a-In–Ga–Zn–O with cation ratio In:Ga:Zn = 1:4:1, O atom (bonded to 3 Ga; 3.02 Å from the defect) at an O vacancy holding two H (charge 0; as two H on metals; the missing O was bonded to 1 In, 1 Ga and 1 Zn; nearest metals Zn at 2.1 Å, Ga at 2.2 Å, In at 2.6 Å, Ga at 2.8 Å and Zn at 3.1 Å) by HSE06 on r2SCAN geometries (remark: such values missed their lab check; a learned potential made the glass) => ¹⁷O quadrupole coupling constant (C_Q) 4.08 MHz
HfO₂(001) (monoclinic, clean surface), C atom (bonded to 3 F and C; C-F 1.33 to 1.36 Å, C-C 1.51 Å) of intact adsorbed hexafluoroacetylacetone (enol), coverage 0.95 per nm² by r2SCAN ΔSCF on r2SCAN+rVV10 geometries (remark: its lab check passed, but had no case like this; the surface is metastable, as it has a lower form; at best metastable, as a reacted form is lower; a bond of the surface opens) => BE(C 1s) relative to E_vac of the surface prior to adsorption (single-line experimental calibration) 297.97 eV
H-covered Si(001)-2×1, those unreacted Si-H bonds that were held in place (13 per cell) around the step H* + H* → H2(g) (at neighbouring atoms of two dimers in one row (Si-H and Sn-H)), 2.4 nm² cell by finite-field PBEsol (remark: not checked against measurements; each bond is taken as a local mode) => total stretching-mode intensity I_IR before the reaction step (surface-normal field) 169 km/mol
one additional N atom incorporated in an amorphous Ta₅₀N₃₂O₁₈ matrix, mean over cells, without zero-point energy by PBEsol on rescaled r2SCAN geometries (remark: not checked against measurements; a cell of the glass isn't fully settled; the settled glass's own saddles weren't calculated, which makes the barrier unsure; an unconverged hop may be higher; exchange with the host's own atoms wasn't searched, and may be easier; for H in metallic glasses such barriers are mostly above the measured ones; a learned potential made the glass) => activation energy for permeation per atom relative to N₂ gas 0.12 eV
H-covered Ru(101̄0) at a coverage of 1.1 H atoms/nm², starting from the clean surface, reaction 1/2 H2(g) → H(surface), 0.92 nm² cell by r2SCAN+rVV10 (remark: this method missed its lab check; r2SCAN+rVV10's magnetism here may be an artefact) => coverage-averaged reaction energy, 0 → this coverage -0.63 eV
(101) face of α-cristobalite (SiO₂) bearing 4.9 single silanols (≡Si–OH) per square nanometre, reaction O-Ga(NMe2)2* + H2O → O-Ga(NMe2)(OH)* + HNMe2 (co-reactant's ligand exchange; following O-H* + Ga(NMe2)3 → O-Ga(NMe2)2* + HNMe2; the grafted Ga is bonded to one O and one OH of the surface), 1.63 nm² cell by r2SCAN+rVV10 => position of the slab's highest filled level on the vacuum scale following the reaction and release of any volatile product -6.26 eV, lowest unoccupied energy level of the product slab with respect to vacuum, without any gaseous by-product -1.41 eV, difference in surface-normal dipole per cell, reacted surface without any gaseous product minus the step's starting surface (positive towards the vacuum) -0.06 e Å
TiN(001)/a-HfO₂/TiN(001) MIM structure, N atom (bonded to 6 Ti at 1.97 to 2.46 Å; 2.1 Å from the defect's centre; 4.0 Å into the electrode from the electrode's other outer plane) at interstitial O (3.2 Å into the electrode from the electrode's outer plane) in a stack by PBEsol ΔSCF on r2SCAN geometries (remark: atoms' shifts narrowly missed their lab check; one small model of the interface; the stack has a lower, rebuilt form) => N 1s core-electron binding energy (CEBE) from the Fermi level, with one-line calibration to experiment 396.66 eV, E_B(N 1s) − mean E_B(N 1s, defect-free electrode interior) -0.70 eV, initial-state N 1s CLS vs. the mean electrode-interior line without the defect -0.44 eV, core-hole relaxation part of the N 1s chemical shift with respect to the average line inside the electrode in the pristine structure -0.26 eV
CH2CC(O)O adsorbed on Ir(100) by r2SCAN+rVV10//rev-vdW-DF2 (remark: the same calculation in rev-vdW-DF2 missed its lab check) => formation energy taking CH₄(g), H₂O(g) and H₂(g) as reference states 3.36 eV
bare Cu(111), Cl atom (bonded to Al; Cl-Al 2.18 Å) of intact adsorbed Al2Cl6, coverage 1.14 per nm² by RPBE ΔSCF on r2SCAN+rVV10 geometries (remark: not checked against measurements; partly dissociated, with a bond stretched by over 18%; at best metastable, as a reacted form is lower) => BE(Cl 2p3/2) + Φ(adsorbate-free surface) − BE(Cl 2p3/2, Cl bonded to Al in Al₂Cl₆ gas) -3.00 eV
CH₂ on EtCp-precovered Mo(110) (2.3 EtCp/nm²), 1.75 nm² cell by optB88-vdW//rev-vdW-DF2 (remark: the same calculation in rev-vdW-DF2 missed its lab check on clean surfaces; the clean surface's cell may differ in width) => adsorption energy penalty vs. the clean surface (positive = weaker binding) 0.07 eV
In₂O₃ with an amorphous structure, In atom (bonded to 5 O; to 6 O without the defect; 2.34 Å from the defect) at interstitial H (charge -1; as a hydroxyl; nearest metals In at 2.3 Å, In at 2.6 Å, In at 2.7 Å, In at 2.9 Å and In at 3.0 Å) by r2SCAN (remark: not checked against measurements; a learned potential made the glass; metals trap two of the electrons, and in HSE06 such forms are almost never as stable as charge +1; includes a lasting rearrangement of the glass; without the cell's charged background, about 0.2 eV higher per unit of positive charge; with the core hole its sign may differ) => initial-state In 1s binding energy relative to the average for indium in the defect-free film 0.12 eV, initial-state In 1s core-level binding energy shift relative to the same atom in the defect-free structure 0.09 eV
reaction Hf(cyclo[CCHCHCHCH])CpCl* → Hf(cyclo[CCHCHCHCH])(Cp)* + Cl* on Hf/N-terminated HfN(100) by RPBE//rev-vdW-DF2 => reaction barrier measured from the adsorbed reactant 0.81 eV
layered hexagonal AlN alloyed with Be and Ge (12.5% and 12.5% of the cation sublattice, respectively), flat layers imposed, stress-free, one quasi-random Al36Be6Ge6N48 cell by r2SCAN+rVV10 (remark: not checked against measurements) => relative energy with respect to the wurtzite phase 291.9 meV per formula unit
monoclinic ZrO2 (space group P21/c), C on O's site next to Ca on Zr's site, charge -1, spin 1/2, on the O site with 3 Zr at a mean 2.09 Å, about C1 symmetry, nucleus: O with 3 Zr at 2.06 to 2.10 Å, 2.77 Å from the atom with the most spin by HSE06 => smallest-magnitude principal value of the ¹⁷O hyperfine tensor -8.37 MHz, intermediate-magnitude principal value of the ¹⁷O hyperfine tensor -8.47 MHz, largest-magnitude principal value of the ¹⁷O hyperfine tensor -21.6 MHz, core-polarisation term of the isotropic ¹⁷O HFCC 3.39 MHz
Co(CH₂CHCH₂)(CO)₃ + AlI₃ → CoI(CO)₃ + Al(CH₂CHCH₂)I₂ TS (ligand exchange, gas phase), singlet path, step 1 of 2 by ωB97X-D3(BJ) => magnitude of the imaginary wavenumber 18 cm-1, length of the extra cobalt-aluminum bond connecting the two reaction partners 3.04 Å, MBO(Co–Al) for the additional bond between reactants 1 and 2 0.14, net charge of the first reactant fragment from Hirshfeld population analysis 0.35 e
the aqueous cleavage of the Ge-Si bond of GeH2(SiH3)-SiH3 (a cluster model of SiGe) by water (helped by NH3), 3 further explicit waters, etchant at 1 mol/L, direct path with no adduct by LC-ωPBE-D3(BJ)/SMD//B3LYP-D4 (remark: this method missed its lab check; ωB97M-V's barriers for Ge and SiGe are far above those from measured etch rates) => log10 k (Eyring, per bond, k in s⁻¹, 25 °C, 1 M etchant) -15.2
InGaZnO₄ (IGZO) (space group P2/m), N-N pair (N_O–N_O), Ga and Zn ordered in rows, charge +1, spin 1/2, on the O site with 2 Ga and 2 Zn at a mean 1.99 Å and the O site with 2 Ga and 2 Zn at a mean 1.99 Å, about C2h symmetry, nucleus: In with 6 O at 2.17 to 2.22 Å, 5.34 Å from the atom with the most spin, mean of 4 alike by DD-PBE0 on HSE06 geometries => e²Qq/h of ¹¹⁵In 135 MHz, net spin within the atom's Voronoi cell 0.000 electrons
product-side complex in the gas-phase protolytic ligand exchange Hf(CH₃O)₃I + HI → Hf(CH₃O)₂I₂ + CH₃OH, singlet by ωB97M-V//ωB97X-D3(BJ) (remark: not checked against measurements) => H − H(separated reactants) at 298 K -82.3 kJ/mol
clean β-Si₃N₄(0001) slab, band of the C-H stretch of CH3 bonded to Si (the lower in wavenumber of 2 such; one mode per cell) at the reacting site after the step SiMe3(NMe2) → SiMe3* + NMe2*, 1.5 nm² cell by r2SCAN+rVV10 (remark: not checked against measurements; the product may have lower forms) => integrated IR absorption intensity per cell, polarised along the surface normal 6.9 km/mol
amorphous In-Ga-Zn oxide (In:Ga:Zn = 3:2:1), O atom (bonded to 2 In and 1 Ga; to 2 In and 2 Ga without the defect; 1.77 Å from the defect) at an O vacancy (charge +2; the missing O was bonded to 1 In and 2 Ga; nearest metals In at 1.9 Å, Ga at 2.2 Å, Ga at 2.7 Å, Ga at 3.4 Å and Ga at 3.5 Å) by r2SCAN (remark: such values missed their lab check; a learned potential made the glass; includes a lasting rearrangement of the glass) => ¹⁷O quadrupole coupling constant (C_Q) 4.20 MHz, EFG asymmetry parameter η 0.56
NbAs (niobium arsenide) (space group I4₁md), isolated 2.95 nm thick (001) slab, 20 atomic layers, unlike faces with the top one Nb-terminated, with 8.3 O atoms/nm² adsorbed in an ordered layer on the top face, 300 K, current along the more conductive in-plane <100> axis by PBEsol + non-self-consistent spin-orbit coupling on rescaled r2SCAN geometries (remark: not checked against measurements) => G_ball/W 6.69 G₀/nm, Sharvin conductance per unit area 0.177 ×10¹⁵ S/m², ballistic conductance per unit area relative to bulk 3.82, electrical conductivity normalized to the bulk value for the same constant relaxation time 3.44
Ga₂O₃ with an amorphous structure, Ga atom (bonded to 4 O; 1.57 Å from the defect) at an O vacancy with one H 2.9 Å away (charge -1; as H on metal; the missing O was bonded to 3 Ga; the metals nearest to the vacant site are Ga at 1.3 Å, Ga at 1.6 Å, Ga at 2.6 Å, Ga at 3.5 Å and Ga at 3.5 Å) by r2SCAN (remark: such values missed their lab check; a learned potential made the glass; metals trap two of the electrons) => quadrupole interaction constant C_Q of the ⁷¹Ga nucleus 22.3 MHz, EFG asymmetry parameter η 0.37
diffusion of the Si self-interstitial along the coincidence interface of Si-terminated CoSi2(111) with two sheets of graphene, matched at 3:7 surface cells, rotated by 10.9°, graphene strained by 0.1% and 0.1% by rev-vdW-DF2 (remark: the same calculation in r2SCAN missed its lab check; an idealized interface; the defect's lowest form includes an antisite, and might come apart) => E_segr vs the same defect in bulk CoSi₂ (<0 = bound) -1.44 eV
amorphous oxide of In and Ga in the atomic ratio 1:1, Ga atom (bonded to 4 O; 2.87 Å from the defect) at interstitial H (charge +1; as a hydroxyl; nearest metals In at 2.5 Å, Ga at 2.7 Å, In at 2.7 Å, In at 2.8 Å and Ga at 2.9 Å) by r2SCAN (remark: not checked against measurements; a learned potential made the glass; without the cell's charged background, about 0.2 eV higher per unit of positive charge; with the core hole its sign may differ) => initial-state Ga 1s binding energy relative to the average for gallium in the defect-free film -0.42 eV, initial-state Ga 1s core-level binding energy shift relative to the same atom in the defect-free structure -0.02 eV